First-principles data

- Ti4InN2S [P-6m2], (11-20) in-plane biaxial strain of -2.4%: WC density of states within about 0.2 eV of the Fermi level 0.510 states/eV per atom